First-principles data

Zr2MoHfSi4 in Pmmm, #47 by HSE06 → theoretical band gap 0.00 eV
Cr2Hf2C3 in R3m by r2SCAN → theoretical band gap 0.00 eV
Pt3ZrO in Pm-3m, on the lattice of Ti3ZrO by vdW-DF2 → theoretical band gap 0.00 eV
CrNb2Ti2N5 in R-3m, #166, R-3m ordering, 43% unlike pairs by HISS → theoretical band gap 0.00 eV
HgCd5S5Te in P3m1, #156, under an applied pressure of 4 GPa by vdW-DF2 → theoretical band gap 0.00 eV
Ti2MgC in R-3m, #166 by r2SCAN → theoretical band gap 0.00 eV
PtHf3S2Se6 in P2/m, #10, uniaxial strain ∥ [010]: -1% by r2SCAN50 → theoretical band gap 3.06 eV
Li3SeH in Pm-3m, #221 by HSE06 → theoretical band gap 4.51 eV
AlB2-type TiB2 in P6/mmm by r2SCAN → theoretical band gap 0.00 eV [expt.: band gap = 0 eV (a metal, no gap)]
wurtzite aluminium arsenide in P63mc, #186, uniaxial strain ∥ [0001]: +1% by PBE0@PBE → theoretical band gap 2.94 eV [expt.: unstrained AlAs (zincblende, F-43m): band gap = 2.15 eV (300 K, indirect, excitonic gap, photoluminescence)]
C4H6N6S3 in C2/c, #15 by r2SCANh → theoretical band gap 2.74 eV
Zr3SSe3Te2 in P3m1, #156, ε_biax = +2.4% in the (0001) plane, all other strains zero by SCAN (remark: doubtful: the gap is so narrow that the bands may be crossed or inverted) → theoretical band gap 0.05 eV
C4F12O5Sb2 in C2/c, #15, under an applied pressure of 1 GPa by HSE06+D3(BJ) → theoretical band gap 6.28 eV
GeSe3 in P21/m, #11 by HSEsol → theoretical band gap 0.19 eV [expt.: GeSe3 (amorphous): optical gap = 2.09 eV (film, PECVD, as-deposited, contains hydrogen, Tauc plot)]
ZnCu2O4 in I41/a, #88 by HSE06 → theoretical band gap 1.93 eV
TlScTe2O8 in P-3m1, #164 by DD-RSH-CAM → theoretical band gap 6.02 eV